First-principles data

According to PET-OMat-S (machine-learned potential), Co₆TiZr₂Ge₃ (Immm) has a polycrystalline transverse sound velocity of 2.547 km s⁻¹ and a Debye characteristic temperature from elastic data of 358.7 K.
According to MACE-MPA-0+D3(BJ) (machine-learned potential), SnInAgTe₂Se₂ (P1) has a polycrystalline transverse sound velocity of 1.480 km s⁻¹ and a Debye characteristic temperature from elastic data of 157.9 K.
At the DFT-PBEsol level, Al3NP2 (Imm2) shows a polycrystalline transverse sound velocity of 4.653 km s⁻¹ and a Debye characteristic temperature from elastic data of 606.8 K.
At the DFT (LDA) level, scandium tantalate (Cmmm) shows a polycrystalline transverse sound velocity of 3.771 km s⁻¹ and a Debye characteristic temperature from elastic data of 554.8 K.